DFT results

| Compound | Symmetry | Method | Result |
|---|---|---|---|
| Cs2H6TeO6Cl2 | No. 14 | HSE06 | calculated least direct gap 5.21 eV |
| BaHf(BO3)2 | No. 148 | r2SCAN+rVV10 | formation energy -3.25 eV/atom |